LiHg<sub>2</sub>TlS<sub>4</sub> (I-42m), Au incorporated on the Hg sublattice, 1 out of 8
functional: hybrid DFT (HSE06)
calculated gap between filled and empty levels: 0.000 eV
largest spin moment on one atom: 0.245 μB

Fe<sub>2</sub>Co<sub>3</sub>Ni<sub>4</sub>(001) surface (C2/m), slab thickness = 10.5 Å
functional: DFT (r2SCAN)
density of states within about 0.2 eV of the Fermi level: 0.692 states/eV per atom
spin polarisation near the Fermi level: -68.27 %
largest spin moment on one atom: 3.220 μB

Zr<sub>2</sub>VN<sub>2</sub> (C2/m)
functional: r²SCAN+SOC
density of states within about 0.2 eV of the Fermi level: 0.392 states/eV per atom

Ti<sub>4</sub>C<sub>3</sub>O (Cmmm), Ge incorporated on the C sublattice (site 2 of 2), 1 out of 12
functional: OFR2
remark: doubtful: it includes the strain energy of another functional's geometry
substitution energy: 3.92 eV

Zr<sub>2</sub>PtSi<sub>2</sub>Ge(100) surface (Pmn2<sub>1</sub>), slab thickness = 6.0 Å
functional: PET-OMat-S (machine-learned potential)
surface energy: 1.36 J/m²

Ag3Al5 (P3m1), Zn substituting for Ag (site 2 of 6), 16.7% Zn
functional: DFT (r2SCAN)
density of states within about 0.4 eV of the Fermi level: 0.336 states/eV per atom

CaTi2Ir2 (I4/mmm), (100) surface, 4.2 Å film
functional: DFT (r2SCAN)
surface energy: 1.64 J/m²

CuSnSb(11-20) surface (P3m1), slab thickness = 10.1 Å
functional: mTASK
work function: 4.25 eV

Hf<sub>3</sub>Ti<sub>2</sub>Sb<sub>3</sub> (P6<sub>3</sub>/mcm)
functional: DFT (r2SCAN)
lattice constant a: 8.219 Å
lattice constant c: 5.515 Å

Ta<sub>2</sub>Sn<sub>3</sub>SSe<sub>9</sub> (P1), neutral vacancy on the Se sublattice (site 9 of 9), 30-atom supercell, referenced to the pure elements
functional: rVV10
defect formation energy: 0.93 eV

In<sub>2</sub>GaAlSb<sub>4</sub> (Pm), neutral vacancy on the In sublattice (site 3 of 4), 32-atom supercell, referenced to the pure elements
functional: SOGGA11
remark: doubtful: it includes the strain energy of another functional's geometry
defect formation energy: 2.01 eV

HgSb2, (110) film, about 10 Å thick, with As for the outermost Sb
functional: DFT (PBEsol)
mean distance to the nearest neighbour: 2.707 Å
height between the outermost atoms: 7.934 Å
distance from a replaced site to the nearest atom of the rest of the film: 2.648 Å

CaMg<sub>2</sub>Zn<sub>9</sub> (C2/m), neutral vacancy on the Zn sublattice (site 2 of 3), 36-atom supercell, referenced to the pure elements
functional: hybrid DFT (HSE06)
remark: doubtful: it includes the strain energy of another functional's geometry
defect formation energy: 0.45 eV

ζ-divanadium pentoxide, neutral H at an interstitial site, supercell of 42 atoms, under oxygen-rich conditions
functional: WC
remark: doubtful: it includes the strain energy of another functional's geometry
defect formation energy: -0.88 eV

Ti<sub>3</sub>MoPt(001) surface (Cmcm), slab thickness = 8.8 Å
functional: DFT (LDA)
calculated band gap: 0.00 eV

Ru<sub>2</sub>RhCoAl<sub>4</sub> (R3m)
functional: DFT (PBEsol)
bulk modulus: 211 GPa

CsNa<sub>2</sub>H<sub>2</sub>F (Immm)
functional: PET-MAD-S 1.6 (machine-learned potential)
remark: doubtful: it relaxed to a cell whose proportions differ from the given one's by over 8%; without LO-TO splitting
top optical phonon: 895 cm⁻¹

FeCoPd2 (I4/mmm), (100) surface, 7.5 Å film
functional: hybrid DFT (HSE06)
remark: doubtful: the cells may be in different spin or electronic states, so their differences needn't come from the stated change
net moment: 1.54 μB per atom

V4GaPb (P4/mmm)
functional: DFT (r2SCAN)
density of states within about 0.4 eV of the Fermi level: 0.702 states/eV per atom

Ti<sub>3</sub>MoN<sub>2</sub>(100) surface (C2/m), slab thickness = 8.5 Å
functional: hybrid DFT (HSE06)
density of states within about 0.2 eV of the Fermi level: 0.344 states/eV per atom

GeSi<sub>3</sub> (Pm), neutral vacancy on the Si sublattice (site 11 of 12), supercell of 32 atoms, under germanium-rich conditions
functional: hybrid DFT (HSE06)
remark: doubtful: it includes the strain energy of another functional's geometry
defect formation energy: 4.03 eV

HfZr2S6, Sb substituting for Hf in a sheet, 1 in 4
functional: DFT (r2SCAN)
calculated widest gap near the Fermi level: 0.939 eV
calculated gap between filled and empty levels: 0.073 eV

K<sub>2</sub>H<sub>2</sub>MnOF<sub>5</sub> (P2<sub>1</sub>/m)
functional: r²SCAN+rVV10
remark: not the ground state; doubtful
calculated widest gap near the Fermi level: 1.373 eV

In2Al2Se3S (Cm)
functional: DFT (PBEsol)
remark: doubtful: the cell and its end members may not have kept one structure
energy of mixing from InAlS2 and InAlSe2 in the C2/m structure: 6.520 meV/atom

MgBiS2Br (C2/m)
functional: DFT (r2SCAN)
energy of formation: -1.14 eV per atom

Y<sub>5</sub>Au<sub>2</sub>Sb (I4/mcm)
functional: DFT (r2SCAN)
density of states within about 0.4 eV of the Fermi level: 0.780 states/eV per atom

AlSb (P42/mnm)
functional: HSEsol
mean electron mass: 0.22 electron masses
observed: AlSb (F-43m): electron mass 0.3 m_e (optical)

Ba<sub>2</sub>ScTaO<sub>6</sub> (P4/mmm), neutral interstitial O, 40-atom supercell, referenced to the pure elements
functional: MACE-MPA-0 (machine-learned potential)
defect formation energy: 0.96 eV

nickel tungsten oxide (P2/c), Al incorporated on the W sublattice, x_Al = 25%
functional: r²SCAN+rVV10
remark: not the ground state
net spin moment of the cell: 5 μB
largest spin moment on one atom: 1.567 μB

AgCu<sub>3</sub>(110) surface (P4/mmm), slab thickness = 7.6 Å
functional: DFT (r2SCAN)
work function: 4.37 eV

Si<sub>11</sub>C (P3m1), As incorporated on the Si sublattice (site 4 of 11), x_As = 2.27%
functional: hybrid DFT (HSE06)
density of states within about 0.4 eV of the Fermi level: 0.091 states/eV per atom

Ba<sub>3</sub>SrNb<sub>2</sub>O<sub>9</sub> (P-3m1), As incorporated on the O sublattice (6-fold site), 1 out of 18
functional: DFT (r2SCAN)
substitution energy: 6.51 eV